Simulation summary

formula, case, method, Bader charge of In (average) [e], Bader charge of Hf (average) [e], Bader charge of O (average) [e]
"vacancy-compensated In-doped Pca2₁ HfO2, In on 6.25% of cation sites and vacancies on 1.56% of O sites", "in-plane lattice fixed to the polar phase's (111) plane at 0% biaxial strain, most stable orientation of this phase, one Hf30In2O63 special quasirandom structure", r2SCAN+rVV10, 2.00, 2.73, -1.36